Simulation summary

compound	space group	theory	calculated band gap [eV]
Na3LiMn2Br4Cl4	Pm, No. 6	GW (G0W0 from r²SCAN)	5.70